Compound, Space group, Functional, Remark, Formation energy [eV/atom]
Nb₂CSe₂, No. 166, RPA@r2SCAN, -, -0.89
TiAg₂Cs₂S₄, No. 21, r2SCAN+rVV10, doubtful: it includes the strain energy of another functional's geometry, -1.23
Ti6Mo2Cu3Ni, I4mm, MS-B86bl, doubtful: it includes the strain energy of another functional's geometry, -0.15
RbCrSe2, R3m, r2SCAN meta-GGA, -, -0.97